{"formula": "Cu4P2Sc", "sg": "#136", "xc": "LDA", "DOS near E_F (about ±0.4 eV) [states/eV per atom]": 0.286}
{"formula": "CoNi3Si8", "sg": "Cmmm", "case": "+0.75% biaxial strain in the (010) plane", "xc": "LAK", "DOS near E_F (about ±0.4 eV) [states/eV per atom]": 0.154}
{"formula": "CoTaTe5", "sg": "#63", "xc": "r²SCAN+rVV10", "DOS near E_F (about ±0.4 eV) [states/eV per atom]": 0.479}
{"formula": "Mo3Se5Te3Ti", "sg": "#8", "xc": "OFR2", "DOS near E_F (about ±0.4 eV) [states/eV per atom]": 0.388}
{"formula": "B12Hf", "sg": "#225", "xc": "LAK", "DOS near E_F (about ±0.4 eV) [states/eV per atom]": 0.092}
{"formula": "Mo3NbSe6Te2", "sg": "#156", "case": "at 4 GPa", "xc": "rev-vdW-DF2", "DOS near E_F (about ±0.4 eV) [states/eV per atom]": 0.312}
{"formula": "Al6Co5Ru", "sg": "#65", "case": "on the lattice of Rh5RuAl6", "xc": "PBEsol", "DOS near E_F (about ±0.4 eV) [states/eV per atom]": 0.500, "Hill shear modulus [GPa]": 90.10, "polycrystalline Young's modulus (Hill) [GPa]": 213.4, "Voigt-Reuss-Hill Poisson ratio ν_VRH": 0.184, "longitudinal acoustic velocity (polycrystalline average) [km s⁻¹]": 6.287, "S-wave velocity of the polycrystalline material [km s⁻¹]": 3.911}
{"formula": "Fe6In2SbSn", "sg": "#187", "case": "spins alternating (11-20) planes", "xc": "PBEsol", "DOS near E_F (about ±0.4 eV) [states/eV per atom]": 1.185, "largest atomic spin magnetic moment [Bohr magnetons]": 2.391, "relative energy vs. the run started from ferromagnetic order [meV per Fe atom]": 108.6}